At the r2SCAN meta-GGA level, NbMo3N4 in C2/m, no. 12 (+0.5% biaxial strain in the (010) plane) shows a theoretical E_gap of 0.00 eV.